With PBEsol, we obtain for AgCo2Sn (Pmm2, #25) a D_calc of 10.02 g/cm³, a mean nearest-neighbour (NN) spacing of 2.647 Å, an a-axis length of 4.358 Å, a lattice constant b of 5.341 Å, a c-axis lattice parameter of 4.905 Å and a mean distance between the cobalt site and the 12 closest atoms of 2.718 Å.

With PBE, we obtain for LiCuH2 (R-3m) (started as R-3m) a D_calc of 3.370 g/cm³, a mean nearest-neighbour (NN) spacing of 1.627 Å, an a-axis length of 2.933 Å, a c-axis lattice parameter of 14.38 Å and a minimum Cu–neighbor distance d_min of 1.536 Å.

With PBEsol, we obtain for Sc2O3 (P-3m1) a D_calc of 4.215 g/cm³, a mean nearest-neighbour (NN) spacing of 2.097 Å, an a-axis length of 3.362 Å, a c-axis lattice parameter of 5.550 Å and a mean distance between the scandium site and the 7 closest atoms of 2.205 Å. In experiments on Sc2O3 (cubic, Ia-3), the density is 3860 kg/m³.

With PBE, we obtain for TiWO5 (I4mm, #107) a D_calc of 4.163 g/cm³, a mean nearest-neighbour (NN) spacing of 1.861 Å, an a-axis length of 5.173 Å, a c-axis lattice parameter of 9.292 Å and a mean distance between the titanium site and the 5 closest atoms of 1.898 Å.

Calculations on MnVP2 (P-3m1, #164) with PBE yield a D_calc of 5.299 g/cm³, a mean nearest-neighbour (NN) spacing of 2.349 Å, an a-axis length of 3.205 Å, a c-axis lattice parameter of 5.911 Å and a mean distance between the phosphorus site and the 6 closest atoms of 2.369 Å.

Calculations on Fe4Co3Ni (P4/mmm) (P4/mmm order with 50% unlike pairs) with PBE yield a D_calc of 8.288 g/cm³ and a mean nearest-neighbour (NN) spacing of 2.459 Å.

With PBEsol, we obtain for hexagonal zinc monoselenide a D_calc of 5.336 g/cm³, a mean nearest-neighbour (NN) spacing of 2.442 Å, an a-axis length of 3.982 Å, a c-axis lattice parameter of 6.544 Å and a mean distance between the selenium site and the 4 closest atoms of 2.443 Å. In experiments on ZnSe (P63mc), the density is 5.28 g/cm³ (wurtzite) and a = 3.98, c = 6.53 Å (wurtzite).

Calculations on ordered Sn0.375Si0.625 (P3m1, #156) with PBE yield a D_calc of 4.027 g/cm³, a mean nearest-neighbour (NN) spacing of 2.497 Å, an a-axis length of 4.118 Å, a c-axis lattice parameter of 13.94 Å and a mean distance between the tin site and the 4 closest atoms of 2.670 Å.

With PBEsol, we obtain for InAl2 (P-3m1, #164) a D_calc of 4.774 g/cm³, a mean nearest-neighbour (NN) spacing of 2.882 Å, an a-axis length of 3.034 Å, a c-axis lattice parameter of 14.73 Å and a mean distance between the indium site and the 12 closest atoms of 3.163 Å.

With PBE+D3(BJ), we obtain for ordered NbS1.5Se0.5 (R3m, #160) a D_calc of 5.237 g/cm³, a mean nearest-neighbour (NN) spacing of 2.485 Å, an a-axis length of 3.329 Å, a c-axis lattice parameter of 35.77 Å and a mean distance between the niobium site and the 6 closest atoms of 2.498 Å.

With PBEsol, we obtain for MgCuO2 (P-6m2) a D_calc of 4.570 g/cm³, a mean nearest-neighbour (NN) spacing of 2.019 Å, an a-axis length of 3.497 Å, a c-axis lattice parameter of 4.112 Å and a mean distance between the copper site and the 4 closest atoms of 2.028 Å.

Calculations on MgCr4O8 (R-3m, #166) with PBEsol yield a D_calc of 4.392 g/cm³, a mean nearest-neighbour (NN) spacing of 1.946 Å, an a-axis length of 5.813 Å, a c-axis lattice parameter of 13.96 Å and a mean distance between the chromium site and the 6 closest atoms of 1.944 Å.